Simulation summary

| crystal | symmetry | case | theory | remark | result |
|---|---|---|---|---|---|
| RuWO5 (010) | Amm2 | 5.9 Å thick | DFT (LDA) | - | DOS near EF (about ±0.2 eV) 0.474 states/eV per atom |
| Ga2NAs | R3m | neutral O interstitial, 28-atom cell | DFT-r2SCAN | doubtful: the average over energy may be far from the value at the Fermi level itself, and can even change the other way | DOS near EF (about ±0.4 eV) 0.048 states/eV per atom |
| NbWS3Se | Cm | sheet, 1 layer | PBE+D3(BJ) | doubtful | workfunction 5.55 eV |
| ordered Sn0.5Ge0.25Si0.25 | Fmm2 | - | DFT (LDA) | - | DOS near EF (about ±0.2 eV) 0.372 states/eV per atom; mean Fermi speed 9.304 10⁵ m/s |
| Ba4Zn3CdO4Se4 | Pm | - | DFT-PBE | - | electron effective mass 0.32 mₑ |
| YNb5VSn6 | Cmm2 | - | DFT-r2SCAN | - | ρ 8.049 g/cm3; average nearest-neighbor distance 2.897 Å; cell length a 5.758 Å; b-axis length 9.908 Å; lattice parameter c 9.521 Å; average distance d_avg from Nb to the 10 nearest atoms 2.906 Å |
| Cu2Sb-type manganese aluminum germanide (100) | P4/nmm | 3.8 Å thick | DFT-PBEsol | - | workfunction 4.54 eV |
| InGaAl2P4 (010) | Cm | 4.0 Å thick | HSE06@PBE | - | calculated bandgap energy 2.80 eV |
| ordered Hf0.5Zr0.5O2 (010) | P2_1/m | 5.4 Å thick | DFT (LDA) | - | EA 2.82 eV |
| monoclinic InGaO3 | C2/m | (100) surface, 6.4 Å film | MACE-MPA-0 (machine-learned potential) | - | surface formation energy 0.38 J/m^2 |
| ordered Sn0.25Ge0.125Si0.625 | Amm2 | - | DFT-r2SCAN | - | ρ 3.942 g/cm3; average nearest-neighbor distance 2.425 Å; cell length a 4.046 Å; b-axis length 8.140 Å; lattice parameter c 11.53 Å; average distance d_avg from Ge to the 4 nearest atoms 2.488 Å |
| Ta2TiC3 | P-3m1 | neutral carbon vacancy (V_C) (next to 6 Ta), 24-atom supercell | DFT-PBE | - | mean outward relaxation of the nearest neighbours around the defect 0.030 Å; maximum host-atom displacement 0.040 Å |
| Ti3Pd5 | P4/mmm | - | PET-OMAD-S (machine-learned potential) | - | mean atomic volume 15.0 Å3/atom |
| RhCo | R-3m | - | DFT-PBEsol | - | DOS near EF (about ±0.2 eV) 1.413 states/eV per atom; mean Fermi speed 3.626 10⁵ m/s; largest local spin magnetic moment μ_spin 1.899 μB |
| InGa3AlAs5 | P1 | neutral gallium-on-arsenic antisite defect (Ga_As) (next to 1 Al, 2 Ga and 1 In), 30-atom supercell | DFT-HSE06 | doubtful: the moment doesn't fit the electron count, so bands are partly filled on this k-mesh | calculated maximum gap around the Fermi energy 0.406 eV; calculated E_gap (HOMO-LUMO) 0.000 eV; M_tot per cell 0.999 μB; largest local spin magnetic moment μ_spin 0.117 μB |
| Nb2MoCN2 (11-20) | P-6m2 | 8.9 Å thick | DFT-PBE | - | workfunction 4.14 eV |
| Mg2CdZnO4 | R3m | copper-for-cadmium substitution (Cu_Cd), substituted fraction x = 1/4 | DFT-PBE | - | M_tot per cell 0.997 μB; largest local spin magnetic moment μ_spin 0.542 μB |
| ordered PtGe0.25Si0.75 | Pmn2_1 | neutral germanium vacancy (V_Ge), 32-atom supercell | DFT (LDA) | - | DOS near EF (about ±0.4 eV) 0.242 states/eV per atom |
| Ta7NbC8 | C2/m | neutral Ta vacancy (site 1 of 4), 32-atom cell | DFT-PBE | - | mean outward relaxation of the nearest neighbours around the defect 0.042 Å; maximum host-atom displacement 0.095 Å |
| NbVP2 | Imm2 | - | DFT-PBE | - | ΘD (elastic) 583.3 K |
| Cu3In2GaSe6 | P-4m2 | neutral indium vacancy (V_In), 24-atom supercell, referenced to the pure elements | DFT (LDA) | doubtful: it includes the strain energy of another functional's geometry | E_form 3.00 eV |
| HfTaV4 | R-3m | - | DFT-PBE | - | cell length a 5.075 Å; lattice parameter c 25.39 Å; ρ 9.909 g/cm3; average nearest-neighbor distance 2.665 Å; average distance d_avg from Ta to the 16 nearest atoms 2.993 Å |
| zircon (ZrSiO4) | - | (110)-oriented surface, 7.1 Å thick | DFT-PBE | - | EA 3.65 eV |
| FeNiB2 | Amm2 | - | DFT-PBE | - | DOS near EF (about ±0.4 eV) 0.434 states/eV per atom; spin polarization near the Fermi level -4.58 %; largest local spin magnetic moment μ_spin 1.181 μB |